Computed values

ottemannite Sn2S3 in Pnma
functional: a fit to the RPA's screening (on r2SCAN's bands)
inverse range of the screening: 1.27 Å⁻¹

spinel Y2MgS4
functional: the study of doping limits (r2SCAN, against HSE06's band edges)
n-type doping limit below the conduction-band bottom: -0.69 eV
p-type doping limit above the valence-band top: 0.79 eV

triclinic Mn7As10O18Cl8 in P-1
functional: r2SCAN+U+rVV10
calculated least direct gap: 2.36 eV

rhombohedral Al4C3
functional: the study of doping limits (r2SCAN, against HSE06's band edges)
n-type doping limit below the conduction-band bottom: -0.32 eV
p-type doping limit above the valence-band top: 0.00 eV
lower doping limit: -0.32 eV

orthorhombic YAlC (021) surface in Cmcm
functional: vdW-DF3-opt2
work function: 3.14 eV

tetragonal Hf2ZrSi2 (201) surface in P4/mbm
functional: DFT-r2SCAN
surface energy: 2.04 J/m2

tetragonal Ta3B2 (310) surface in P4/mbm
functional: DFT-r2SCAN
work function: 4.26 eV

Ga8SnSi7O28 in P1
functional: DFT-r2SCAN
bulk modulus: 118 GPa

orthorhombic Ca2SnS4 in Pnma
functional: r2SCAN+rVV10
elongation of the equilibrium shape: 1.13
flatness of the equilibrium shape: 1.041
share of the equilibrium shape on its main form of face: 37 %
mean surface energy of the equilibrium shape: 0.66 J/m²
formation energy of a 5 nm particle: -1.482 eV per atom
sphericity of the equilibrium shape: 0.93

monoclinic Ba3SrMg2Si4O14 in Cm
functional: r2SCAN+rVV10
formation energy: -3.27 eV/atom

defect chalcopyrite CdAl2Te4 in I-4
functional: r2SCAN+rVV10
calculated least direct gap: 2.22 eV

Hf32BC16N15 in R-3m, no spin
functional: DFT-r2SCAN
volume: 12.1 Å³/atom

tetragonal CdIn2SnP4 (001) surface in I-42m
functional: DFT-r2SCAN
remark: may be polar
surface energy: 0.84 J/m2

orthorhombic Cs2AsP2 in Fmmm
functional: r2SCAN+rVV10
volume: 36.2 Å³/atom

La2PdCu5 in P21/m
functional: DFT-r2SCAN
shear modulus: 27 GPa
Young's modulus: 74 GPa

orthorhombic Y3C in Immm
functional: r2SCAN+D4
volume: 25.8 Å³/atom